PET-OMat-S (machine-learned potential) gives SrNbO3 in I4/mcm (at 5 GPa) a relative enthalpy ΔH vs. the Pm-3m polymorph of -10.24 meV atom⁻¹.

LDA predicts that cubic perovskite SrZrO<sub>3</sub> (at 5 GPa, started as Pmmm) (remark: doubtful: it includes the strain energy of another functional's geometry) has a relative enthalpy ΔH vs. the Pm-3m polymorph of -0.02 meV atom⁻¹.

revPBE+D3(BJ) gives tetragonal perovskite SrSnO<sub>3</sub> (at 7.5 GPa) (remark: doubtful: it includes the strain energy of another functional's geometry) a relative enthalpy ΔH vs. the Pm-3m polymorph of -52.01 meV atom⁻¹.

rigid-ion Morse (force field) gives tetragonal perovskite BaTiO<sub>3</sub> (at 4 GPa) a relative enthalpy ΔH vs. the Pm-3m polymorph of 0.00 meV atom⁻¹.

PET-OMat-S (machine-learned potential) gives PbHfO3 in P4mm (at 4 GPa) a relative enthalpy ΔH vs. the Pm-3m polymorph of -19.47 meV atom⁻¹.

PET-MAD-S 1.6 (machine-learned potential) gives monoclinic Si in No. 12 (at 10 GPa) (remark: doubtful) a relative enthalpy ΔH vs. the Pm-3m polymorph of 1.23 meV atom⁻¹.

WC gives Te in C2/m (at 4 GPa) (remark: doubtful: it includes the strain energy of another functional's geometry) a relative enthalpy ΔH vs. the Pm-3m polymorph of 8.05 meV atom⁻¹.

GGA-PBE gives tetragonal PbSnO<sub>3</sub> in No. 99 (at 4 GPa) a relative enthalpy ΔH vs. the Pm-3m polymorph of -21.96 meV atom⁻¹.

LAK predicts that orthorhombic Fe<sub>3</sub>Pd in No. 65 (at 3 GPa) (remark: doubtful: it includes the strain energy of another functional's geometry) has a relative enthalpy ΔH vs. the Pm-3m polymorph of -23.24 meV atom⁻¹.